V_O near the amorphous-Al₂O₃/SnO(001) interface (0.8 Å from interface 2 in a-Al₂O₃, coordinated by 2 Al) was studied in TASK (remark: one site in one model; a metastable level in HSE06; includes a wider rearrangement of the stack; not converged with the cell's size; a lower structure may be missing; the same calculation in HSE06 missed its lab check), where its transition level above valence band of SnO (+2/+1) equals 0.41 eV.